Calculated properties

- Co3NiCu2 (space group C2/m): DFT (PBEsol) near-Fermi-level density of states (DOS, window half-width ≈ 0.2 eV) 1.357 states/eV per atom, spin polarization around the Fermi energy -75.41 %, maximum atom-resolved spin moment 1.654 μB
- TiW2 (space group Fmmm), (100)-oriented surface, 4.7 Å film: r2SCAN meta-GGA (remark: doubtful) near-Fermi-level density of states (DOS, window half-width ≈ 0.2 eV) 0.865 states/eV per atom
- CrNbC2 (space group P-6m2): DFT (PBEsol) near-Fermi-level density of states (DOS, window half-width ≈ 0.2 eV) 0.574 states/eV per atom, mean magnitude of the group velocity on the Fermi surface 3.032 10⁵ m/s
- ScAgGe (space group P-62m): DFT (PBEsol) near-Fermi-level density of states (DOS, window half-width ≈ 0.2 eV) 0.193 states/eV per atom
- Ni2In3 (space group P-3m1): DFT-LDA near-Fermi-level density of states (DOS, window half-width ≈ 0.2 eV) 0.323 states/eV per atom
- Fe2CoNiB2 (space group Fmm2), (110)-oriented surface, 3.6 Å film: DFT (PBEsol) near-Fermi-level density of states (DOS, window half-width ≈ 0.2 eV) 0.846 states/eV per atom, spin polarization around the Fermi energy -48.39 %, maximum atom-resolved spin moment 2.370 μB
- AgCdSb (space group F-43m), (110)-oriented surface, 6.9 Å film: DFT (PBEsol) near-Fermi-level density of states (DOS, window half-width ≈ 0.2 eV) 0.414 states/eV per atom
- ScSbSeTe2 (space group R3m), two-dimensional structure, 2 layers: PBE+D3(BJ) (remark: doubtful) near-Fermi-level density of states (DOS, window half-width ≈ 0.2 eV) 0.212 states/eV per atom
- B2 nickel monoaluminide (space group Pm-3m), (110)-oriented surface, 14.3 Å film: DFT-LDA near-Fermi-level density of states (DOS, window half-width ≈ 0.2 eV) 0.511 states/eV per atom
- EuGaAl2As (space group P3m1): DFT (PBEsol) (remark: doubtful) near-Fermi-level density of states (DOS, window half-width ≈ 0.2 eV) 0.612 states/eV per atom, spin polarization around the Fermi energy 59.24 %
- ZrC (zirconium(IV) carbide), (001) thin film, about 12 Å thick, with Ta for the outermost Zr: DFT (PBE) near-Fermi-level density of states (DOS, window half-width ≈ 0.2 eV) 0.163 states/eV per atom
- RhTe2 (space group Pnnm): revPBE near-Fermi-level density of states (DOS, window half-width ≈ 0.2 eV) 0.728 states/eV per atom